theta-alumina, H_i-Ga_Al complex, charge 0, spin 1/2, on the Al site with 4 O at a mean 1.77 Å, about C1 symmetry, nucleus: O with 1 Ga at 1.83 Å and 2 Al at 1.83 to 1.86 Å, 2.24 Å from the atom with the most spin; DD-PBE0 on HSE06 geometries (remark: this charge is never the stable one); a_iso(¹⁷O): -50.7 MHz; ¹⁷O anisotropic hfi parameter (A∥ − a)/2: -8.76 MHz; e²qQ/h for ¹⁷O: 3.81 MHz; spin density integrated over the atom's Voronoi cell: 0.049 electrons
o-hafnium oxide (No. 29), V_O-Zr_Hf complex, charge +1, spin 1/2, on the O site with 3 Hf at a mean 2.10 Å, about C1 symmetry, nucleus: O with 3 Hf at 2.05 to 2.14 Å, 3.2 Å from the atom with the most spin; DFT-HSE06 (remark: the electron may be partly the host's own); a_iso(¹⁷O): -12.3 MHz; ¹⁷O anisotropic hfi parameter (A∥ − a)/2: -3.82 MHz; e²qQ/h for ¹⁷O: 1.34 MHz; ηQ: 0.78; spin density integrated over the atom's Voronoi cell: 0.047 electrons; PAW-sphere s spin population of the atom: 0.001 electrons